First-principles data

1. gallium arsenide (GaAs) (space group #216), Ca substituting for Ga at an intrinsic stacking fault (ISF) on (111), defect charge of -1: r2SCAN (VASP) Bader charge of Ca (on the site nearest the fault plane) 1.4 e, shortest Ca-As distance (on the site nearest the fault plane) 2.740 Å, displacement of Ca off its site (on the site nearest the fault plane) 0.08 Å, Bader charge of Ca (far from the fault) 1.4 e, shortest Ca-As distance (far from the fault) 2.729 Å, displacement of Ca off its site (far from the fault) 0.04 Å
2. one Ca atom on defect-free freestanding single-layer 1T-PtS2, at its final position after adsorption: r2SCAN+rVV10 Bader charge of Ca 1.50 e, Hirshfeld moment of Ca 0.00 μB, net spin moment 0 μB, shortest Ca-S distance 2.53 Å, shortest Ca-Pt distance 3.08 Å
3. one Ca atom on substrate-free monolayer 1H-MoS2 with an isolated O_S point defect in the top S sublayer, at the site where it settles coming from above: r2SCAN+rVV10 Bader charge of Ca 1.58 e, shortest Ca-O distance 2.08 Å, shortest Ca-S distance 2.71 Å, shortest Ca-Mo distance 3.32 Å
4. one Ca atom on a free-standing graphene membrane with an O-substituted one-ring nanopore (6 C atoms missing, 6 rim atoms replaced by O), at its final position after adsorption: r2SCAN+rVV10 Bader charge of Ca 1.14 e, shortest Ca-O distance 2.79 Å
5. one Ca atom on a free-standing 1H-WSe2 monolayer with a top-bottom Se vacancy pair at the closest possible separation, at its final position after adsorption: r2SCAN+rVV10 Bader charge of Ca 1.45 e, Hirshfeld moment of Ca 0.00 μB, net spin moment 0 μB, shortest Ca-W distance 3.07 Å, shortest Ca-Se distance 3.15 Å
6. AlAs (space group F-43m), Ca on Al's site at the intrinsic stacking fault on (111), charge -1: DFT (r2SCAN) Bader charge of Ca (on the site nearest the fault plane) 1.42 e, distance from Ca to its nearest atom (on the site nearest the fault plane) 2.753 Å, Bader charge of Ca (far from the fault) 1.41 e, distance from Ca to its nearest atom (far from the fault) 2.744 Å
7. alpha-calcium fluoride, lanthanum on the calcium site, charge +1, atom: Ca with 8 F at 2.31 to 2.40 Å, 3.9 Å from the defect: DFT (r2SCAN) Bader charge of Ca (ground state) 1.69 e, change in the Bader charge of Ca (from the perfect crystal) 0.00 e
8. zinc oxide (ZnO) (space group #186), Ca_Zn at the (10-10) IDB* inversion domain boundary, defect charge of 0: DFT (r2SCAN) Bader charge of Ca (on the site nearest the fault plane) 1.54 e, distance from Ca to its nearest atom (on the site nearest the fault plane) 2.175 Å, Bader charge of Ca (far from the fault) 1.54 e, distance from Ca to its nearest atom (far from the fault) 2.18 Å, relaxation volume (far from the fault) 8.8 Å³